{"compound": "monoclinic BaCdSn2Te4", "space_group": "P2/m", "method": "DFT-PBEsol", "remark": "without LO-TO splitting", "highest optical phonon frequency at Γ [cm-1]": 130}
{"compound": "orthorhombic PtTe5", "space_group": "Cmmm", "system": "under 1.5 GPa pressure", "method": "optPBE-vdW", "remark": "without LO-TO splitting", "highest optical phonon frequency at Γ [cm-1]": 152}
{"compound": "monoclinic RhAl3", "space_group": "C2/c", "method": "hybrid DFT (HSE06)", "remark": "without LO-TO splitting", "highest optical phonon frequency at Γ [cm-1]": 421}
{"compound": "Mg3Zn2Te5", "space_group": "I-4m2", "method": "DFT (r2SCAN)", "remark": "without LO-TO splitting", "highest optical phonon frequency at Γ [cm-1]": 298}
{"compound": "tetragonal La2Mn2O3Te2", "space_group": "I4/mmm", "system": "with the lattice vectors of La2Mn2O3Se2", "method": "PET-OMat-S (machine-learned potential)", "remark": "without LO-TO splitting", "highest optical phonon frequency at Γ [cm-1]": 460}
{"compound": "BaCuZn3", "space_group": "I4mm", "method": "PET-OMAD-S (machine-learned potential)", "remark": "doubtful: it relaxed to a cell whose proportions differ from the given one's by over 8%; without LO-TO splitting", "highest optical phonon frequency at Γ [cm-1]": 169}
{"compound": "rhombohedral nickel carbide", "system": "biaxial ε∥ = +1%, (10-10) plane", "method": "DFT (r2SCAN)", "remark": "without LO-TO splitting", "highest optical phonon frequency at Γ [cm-1]": 684}
{"compound": "tetragonal ZrTe (zirconium monotelluride)", "space_group": "P4/nmm", "method": "DFT (LDA)", "remark": "without LO-TO splitting", "highest optical phonon frequency at Γ [cm-1]": 189}
{"compound": "tetragonal SrCdSi", "space_group": "I-4m2", "method": "DFT-PBEsol", "remark": "without LO-TO splitting", "highest optical phonon frequency at Γ [cm-1]": 373}
{"compound": "B2 CoGa", "space_group": "Pm-3m", "method": "AM05", "remark": "without LO-TO splitting", "highest optical phonon frequency at Γ [cm-1]": 249}
{"compound": "tetragonal MgCd2Sn2Te5", "space_group": "I-4m2", "method": "PET-MAD-S 1.6 (machine-learned potential)", "remark": "without LO-TO splitting", "highest optical phonon frequency at Γ [cm-1]": 261}
{"compound": "rhombohedral ordered SnS0.25Te0.75", "space_group": "R-3m", "method": "DFT (LDA)", "remark": "without LO-TO splitting", "highest optical phonon frequency at Γ [cm-1]": 187}
{"compound": "rhombohedral Ti2PtNiGe2", "space_group": "R3m", "method": "MACE-MPA-0 (machine-learned potential)", "remark": "without LO-TO splitting", "highest optical phonon frequency at Γ [cm-1]": 252}
{"compound": "orthorhombic Li2CdI4", "space_group": "Cmmm", "method": "DFT (r2SCAN)", "remark": "without LO-TO splitting", "highest optical phonon frequency at Γ [cm-1]": 258}
{"compound": "rhombohedral KLaSSe", "space_group": "R3m", "method": "PET-OMat-S (machine-learned potential)", "remark": "without LO-TO splitting", "highest optical phonon frequency at Γ [cm-1]": 211}
{"compound": "trigonal TiMnTe4", "space_group": "P-3m1", "system": "under 1 GPa pressure", "method": "rVV10", "remark": "without LO-TO splitting", "highest optical phonon frequency at Γ [cm-1]": 265}